Simulation summary

Within r2SCAN, SnF3 (#139) is found to have a formation enthalpy of -2.5 eV atom⁻¹.

Al2TeS4 (#87) was studied in r2SCAN+rVV10, where its formation enthalpy equals -0.9 eV atom⁻¹.